First-principles data

unsupported 8-cation-layer (010) slab cleaved from ferroelectric o-HfO₂ (Pca21), polar axis along c, 2 H₂O adsorbed on each surface per 26 Å² cell / PBEsol on r2SCAN+rVV10 geometries (remark: not checked against measurements) / relative energy ΔE taking the bulk m-phase (P21/c) and isolated H₂O at 0 K as zero 19.1 meV per cation / bulk energy of the parent phase with respect to monoclinic P21/c bulk 60.0 meV per cation
vacuum-separated ZrO₂ (1̄01) slab containing 8 cation layers and constructed from the monoclinic structure (space group P21/c), with 5 adsorbed H₂O per face in a 35 Å² surface unit cell / one-shot HSE06 on r2SCAN+rVV10 orbitals and geometries (remark: not checked against measurements) / relative energy ΔE taking the bulk m-phase (P21/c) and isolated H₂O at 0 K as zero -165.6 meV per cation
a free-standing (110) film of 8 cation layers cut from monoclinic (P21/c) Hf0.5Zr0.5O2, Hf and Zr in alternate planes, with 5 H2O taken up on each face per 38 Å² cell / r2SCAN+rVV10 (remark: not checked against measurements) / relative energy ΔE taking the bulk m-phase (P21/c) and isolated H₂O at 0 K as zero -269.8 meV per cation / bulk energy of the parent phase with respect to monoclinic P21/c bulk 0.4 meV per cation